Simulation summary

Crystal & Case & Method & Remark & Result \\
\hline
amorphous InGaZnO4 (cooled at 3 K/ps) & Ga atom (bonded to 4 O; 3.25 Å from the defect) at an O vacancy (charge +2; the missing O was bonded to 1 In, 1 Ga and 2 Zn; nearest metals Zn at 1.8 Å, Zn at 1.8 Å, Ga at 2.7 Å, In at 3.0 Å and Zn at 3.0 Å) & r²SCAN & such values missed their lab check; a learned potential made the glass; includes a lasting rearrangement of the glass; the sign means little, as η is near 1 & C_Q(⁷¹Ga) 6.0 MHz; quadrupole asymmetry parameter η 0.94 \\
amorphous Ga-Zn oxide (Ga:Zn = 1:5) & Ga atom (bonded to 4 O at 1.77 to 1.93 Å), defect-free, quenched sample 2 & LAK on r2SCAN geometries & such values missed their lab check; a learned potential made the glass; the sign means little, as η is near 1 & C_Q(⁷¹Ga) 28.4 MHz \\
Ga$_2$O$_3$ (amorphous) & Ga atom (bonded to 5 O; 3.89 Å from the defect) at an O vacancy holding one H (charge +1; as H on metal; the missing O was bonded to 3 Ga; nearest metals Ga at 1.8 Å, Ga at 1.9 Å, Ga at 2.4 Å, Ga at 3.3 Å and Ga at 3.6 Å) & LAK on r2SCAN geometries & such values missed their lab check; a learned potential made the glass & C_Q(⁷¹Ga) -17.7 MHz \\
a-In–Ga–Zn–O with cation ratio In:Ga:Zn = 2:1:1 & Ga atom (bonded to 4 O; 3.47 Å from the defect) at interstitial H (charge +1; as a hydroxyl; nearest metals In at 2.7 Å, In at 2.7 Å, In at 2.8 Å, In at 3.2 Å and Ga at 3.4 Å) & r²SCAN & such values missed their lab check; a learned potential made the glass & C_Q(⁷¹Ga) 20.0 MHz; quadrupole asymmetry parameter η 0.82 \\
amorphous Ga-Zn-O with Ga:Zn = 2:1 & Ga atom (bonded to 5 O at 1.88 to 2.03 Å), quenched structure 2, no defects & HSE06 on r2SCAN geometries & such values missed their lab check; a learned potential made the glass & C_Q(⁷¹Ga) -12.2 MHz \\
a-In–Ga–Zn–O with cation ratio In:Ga:Zn = 1:4:1 & Ga atom (neighbours O at 1.83, 1.86 and 1.89 Å; H at 1.56 Å; nearest metal Zn at 2.99 Å; 1.56 Å from the defect) at interstitial H (charge -1; as H on metal; nearest metals Ga at 1.6 Å, Ga at 2.5 Å, In at 2.7 Å, Ga at 2.9 Å and Ga at 3.4 Å) & r²SCAN & such values missed their lab check; a learned potential made the glass; usually not the lowest form at this charge & C_Q(⁷¹Ga) -20.7 MHz; quadrupole asymmetry parameter η 0.79 \\
amorphous In-Ga-O with In:Ga = 1:2 & Ga atom (bonded to 4 O; 3.18 Å from the defect) at interstitial H (charge -1; as a hydroxyl; nearest metals In at 2.6 Å, In at 2.7 Å, Ga at 2.9 Å, Ga at 3.0 Å and Ga at 3.2 Å) & HSE06 on r2SCAN geometries & such values missed their lab check; a learned potential made the glass; metals trap two of the electrons, and in HSE06 such forms are almost never as stable as charge +1; includes a lasting rearrangement of the glass & C_Q(⁷¹Ga) 15.4 MHz \\
a-In–Ga–Zn–O with cation ratio In:Ga:Zn = 1:1:4 & Ga atom (bonded to 4 O; 3.88 Å from the defect) at interstitial H (charge -1; as a hydroxyl; nearest metals Zn at 2.4 Å, Zn at 2.4 Å, Ga at 3.1 Å, In at 3.4 Å and Ga at 3.4 Å) & LAK on r2SCAN geometries & such values missed their lab check; a learned potential made the glass; metals trap two of the electrons, and in HSE06 such forms are almost never as stable as charge +1 & C_Q(⁷¹Ga) -14.7 MHz \\
a-In–Ga–Zn–O with cation ratio In:Ga:Zn = 1:3:2 & Ga atom (bonded to 5 O at 1.87 to 2.00 Å) (the lower in coupling of 2 such), quenched structure 7, no defects & r2SCAN with semicore states & such values missed their lab check; a learned potential made the glass & C_Q(⁷¹Ga) -21.9 MHz \\
amorphous Ga-Zn-O with Ga:Zn = 5:1 & Ga atom (bonded to 4 O at 1.82 to 1.85 Å), quenched structure 2, no defects & r²SCAN & such values missed their lab check; a learned potential made the glass & C_Q(⁷¹Ga) 11.9 MHz; quadrupole asymmetry parameter η 0.62 \\
amorphous In-Ga oxide (In:Ga = 1:1) & Ga atom (bonded to 4 O; 3.92 Å from the defect) at interstitial H (charge +1; as a hydroxyl; nearest metals In at 2.7 Å, Ga at 2.7 Å, In at 2.7 Å, Ga at 2.8 Å and In at 2.9 Å) & HSE06 on r2SCAN geometries & such values missed their lab check; a learned potential made the glass; includes a lasting rearrangement of the glass & C_Q(⁷¹Ga) 8.9 MHz \\
amorphous In-Ga oxide (In:Ga = 1:5) & Ga atom (bonded to 4 O at 1.80 to 1.89 Å), defect-free, quenched sample 2 & LAK on r2SCAN geometries & such values missed their lab check; a learned potential made the glass & C_Q(⁷¹Ga) -18.1 MHz \\
a-In–Ga–Zn–O with cation ratio In:Ga:Zn = 2:3:1 & Ga atom (bonded to 4 O; 2.92 Å from the defect) at an O vacancy (charge 0; the missing O was bonded to 2 In and 1 Ga; nearest metals In at 2.2 Å, In at 2.3 Å, Ga at 2.9 Å, In at 3.0 Å and Zn at 3.4 Å) & LAK on r2SCAN geometries & such values missed their lab check; a learned potential made the glass; it may ionize in a larger cell & C_Q(⁷¹Ga) -21.4 MHz \\
amorphous In-Ga-Zn oxide (In:Ga:Zn = 1:1:2) & Ga atom (bonded to 4 O at 1.81 to 1.89 Å) (the higher in coupling of 2 such), defect-free, quenched sample 2 & r²SCAN & such values missed their lab check; a learned potential made the glass & C_Q(⁷¹Ga) -11.5 MHz; quadrupole asymmetry parameter η 0.47 \\
amorphous Ga-Zn-O with Ga:Zn = 1:2 & Ga atom (bonded to 4 O; 3.02 Å from the defect) at interstitial H (charge -1; as a hydroxyl; nearest metals Zn at 2.4 Å, Ga at 2.4 Å, Zn at 2.4 Å, Zn at 2.7 Å and Zn at 2.7 Å) & HSE06 on r2SCAN geometries & such values missed their lab check; a learned potential made the glass; metals trap two of the electrons, and in HSE06 such forms are almost never as stable as charge +1 & C_Q(⁷¹Ga) -18.8 MHz \\
a-In–Ga–Zn–O with cation ratio In:Ga:Zn = 4:2:3 & Ga atom (bonded to 4 O at 1.83 to 1.90 Å) (the higher in coupling of 2 such), quenched structure 3, no defects & LAK on r2SCAN geometries & such values missed their lab check; a learned potential made the glass; the sign means little, as η is near 1 & C_Q(⁷¹Ga) 16.8 MHz \\
a-In–Ga–Zn–O with cation ratio In:Ga:Zn = 2:1:2 & Ga atom (bonded to 4 O; 3.91 Å from the defect) at interstitial H (charge -1; as H on metal; nearest metals Zn at 1.6 Å, In at 2.0 Å, Zn at 2.8 Å, Zn at 3.5 Å and Zn at 3.6 Å) & r²SCAN & such values missed their lab check; a learned potential made the glass; usually not the lowest form at this charge & C_Q(⁷¹Ga) 23.2 MHz; quadrupole asymmetry parameter η 0.12 \\